DFT results

The reaction O-H* + HfCpCl3 → O-HfCl3* + CpH (HfCpCl3 = trichloro(cyclopentadienyl)hafnium) on disordered RuO2 layer on Ru(0001), with 3.8 OH per nm² (a model of ruthenium's native oxide) (simulation cell cross-section 1.57 nm²) was studied in r2SCAN+rVV10 (remark: not checked against measurements; one patch of a glass that a learned potential made), where its ΔE, separated reactants → adsorbed products equals -1.74 eV, its reaction energy from the separated reactants to the separated products equals -0.82 eV and its energy required to desorb the gaseous product equals 0.91 eV. Within r2SCAN+rVV10, trichloro(cyclopentadienyl)hafnium adsorbed on a full inhibitor layer of aniline (bound by aniline → C6H6N* + ½ H2; 2.7 per nm²), less one molecule per cell, on W (110), bare (simulation cell cross-section 1.48 nm²) (remark: not checked against measurements) is found to have a molecular adsorption energy, E(surface + molecule) − E(surface) − E(molecule) of -1.86 eV. MoOCl4 adsorbed on aminated monoclinic HfO2(001) surface with 3.8 NH2 and 3.8 OH groups per nm² (all in bridging sites) (1.06 nm² slab cell, gas phase at 10 Pa) was studied in transition-state theory on rev-vdW-DF2//r2SCAN+rVV10 (remark: not checked against measurements; the slab has a lower form), where its log10 of the fractional coverage of physisorbed or chemisorbed intact molecules in equilibrium with the gas at 250 °C, not counting reactions equals -5.8. The reaction O-H* + AlHMe2 → O-AlHMe* + CH4 (AlHMe2 = hydridodimethylaluminium) on amorphous SiO2 with 4.1 OH per nm² (1.45 nm² cell) was studied in r2SCAN+rVV10 (remark: one patch of a glass that a learned potential made; the slab has a lower form), where its QTAIM charge of the reacting Al atom at the transition state equals 2.42 e and its QTAIM charge of the reacting C atom at the transition state equals -0.74 e. Within transition-state theory on rev-vdW-DF2//r2SCAN+rVV10, the reaction [CHO2]* + Mo(CO)6 → [CHO2]Mo(CO)5* + CO at a full inhibitor layer of HCOOH (bound by HCOOH → CHO2* + ½ H2; 5.6 per nm²), less one molecule per cell, on clean TiN (100) facet (1.78 nm² slab cell, gas phase at 10 Pa) (remark: not checked against measurements; from a constrained structure, not a true saddle; its electronic state is in doubt; with estimated vibrations) is found to have a log10 of the net rate per site in s⁻¹ at 150 °C, ignoring competing reactions of -13.2, a log10 of the net rate per site in s⁻¹ at 250 °C, ignoring competing reactions of -11.1 and a log10 of the net rate per site in s⁻¹ at 350 °C, ignoring competing reactions of -9.6. The reaction Ru(tmm)(CO)3 → RuC6H6O2* + CO* (Ru(tmm)(CO)3 = tricarbonyl(trimethylenemethane)ruthenium) at a full inhibitor layer of butanethiol (bound by BuSH → C4H9S* + ½ H2; 5.0 per nm²), less one molecule per cell, on O-precovered Mo(110) (θ = 0.5 ML, threefold hollows, 2×1 structure) (simulation cell cross-section 1.82 nm²) was studied in r2SCAN+rVV10 (remark: an unconfirmed saddle; the reference layer relaxed to a lower form), where its QTAIM charge of the reacting Ru atom at the transition state equals 0.91 e and its QTAIM charge of the reacting C atom at the transition state equals 0.74 e. H2O adsorbed on a full inhibitor layer of butanoic acid (bound by nPrCOOH + NH2* → C4H7O2* + NH3; 4.3 per nm²) on a-Si3N4 slab terminated by NH2 (4.3 nm⁻²) and NH (4.3 nm⁻²) (1.16 nm² slab cell, gas phase at 10 Pa) was studied in transition-state theory on r2SCAN+rVV10 (remark: this method missed its lab check on layers' densities and losses; one patch of a glass that a learned potential made; the slab has a lower form), where its log10 of the fractional coverage of physisorbed or chemisorbed intact molecules in equilibrium with the gas at 250 °C, not counting reactions equals -5.5. Within transition-state theory on rev-vdW-DF2//r2SCAN+rVV10, the reaction Ge-H* + MoCl5 → Ge-MoCl4* + HCl on Si0.5Ge0.5(100)-2×1 surface with one hydrogen atom bonded to each end of every dimer (1.22 nm² slab cell, gas phase at 10 Pa) (remark: this method missed its lab check on sticking probabilities; one random arrangement of the alloy) is found to have a log10 of the net rate per site in s⁻¹ at 150 °C, ignoring competing reactions of 2.4, a log10 of the net rate per site in s⁻¹ at 250 °C, ignoring competing reactions of 1.8, a log10 of the net rate per site in s⁻¹ at 350 °C, ignoring competing reactions of 1.5 and a log10 of the net rate per site in s⁻¹ at 450 °C, ignoring competing reactions of 1.3. The reaction [C4H9O3P]H* + MoO2Cl2 → [C4H9O3P]MoO2Cl* + HCl at a full inhibitor layer of butylphosphonic acid (bound by BuPO3H2 + OH* → PC4H10O3* + H2O; 1.4 per nm²) on amorphous WO3 with 4.1 × 10¹⁴ OH/cm² (model of W native oxide) (simulation cell cross-section 1.46 nm²) was studied in HSE06-D3(BJ)//r2SCAN+rVV10 (remark: not checked against measurements; one patch of a glass that a learned potential made), where its ΔE_TS (vs. separated reactants) equals -0.23 eV, its ΔE‡ (from the adsorbed state) equals 0.59 eV, its ΔE, separated reactants → adsorbed products equals -0.52 eV and its reaction energy from the separated reactants to the separated products equals -0.25 eV. Within rev-vdW-DF2//r2SCAN+rVV10, TiI4 adsorbed on Cu (111), bare (simulation cell cross-section 0.88 nm²) (remark: this method missed its lab check on desorption) is found to have a molecular adsorption energy, E(surface + molecule) − E(surface) − E(molecule) of -2.26 eV. Within transition-state theory on optB88-vdW//r2SCAN+rVV10, the reaction [C6H6N]* + WOCl4 → Cl* + [C6H6N]WOCl3 at a full inhibitor layer of aniline (bound by aniline + OH* → C6H6N* + H2O; 4.5 per nm²), less one molecule per cell, on a-Al2O3 (7.2 OH/nm²) (1.11 nm² slab cell, gas phase at 10 Pa) (remark: not checked against measurements; from a constrained structure, not a true saddle; one patch of a glass that a learned potential made; the slab has a lower form; with estimated vibrations) is found to have an Arrhenius activation energy for reaction from the adsorbed state (400 °C) of 1.02 eV, a log10 of the surface reaction rate constant relative to the adsorbed state, k in s⁻¹, T = 400 °C of 5.6 and a log10 of the reactive sticking probability at 400 °C of -5.7. Within transition-state theory on r2SCAN+rVV10, (cyclopentadienyl)tris(dimethylamido)hafnium adsorbed on Pt (111), bare (simulation cell cross-section 1.07 nm²) (remark: its electronic state is in doubt) is found to have an E_a(molecular desorption, 250 °C) in the Arrhenius rate law of 3.25 eV, a log10 of the prefactor of molecular desorption in s⁻¹ at 250 °C of 23.4, a base-10 logarithm of the rate constant for desorption of the intact molecule in s⁻¹ at 150 °C of -15.3, a base-10 logarithm of the rate constant for desorption of the intact molecule in s⁻¹ at 250 °C of -7.9, a base-10 logarithm of the rate constant for desorption of the intact molecule in s⁻¹ at 350 °C of -2.9 and a base-10 logarithm of the rate constant for desorption of the intact molecule in s⁻¹ at 450 °C of 0.7. Within r2SCAN+rVV10, the reaction [C7H8N]* + Ru(tmm)(CO)3 → [C7H8N]Ru(tmm)(CO)2* + CO (Ru(tmm)(CO)3 = tricarbonyl(trimethylenemethane)ruthenium) at a full inhibitor layer of p-toluidine (bound by toluidine → C7H8N* + ½ H2; 1.9 per nm²) on Ru (0001), bare (simulation cell cross-section 1.57 nm²) (remark: an unconfirmed saddle) is found to have a TS bond length of the reacting Ru–N pair of 2.86 Å and a TS bond length of the reacting Ru–C pair of 2.63 Å.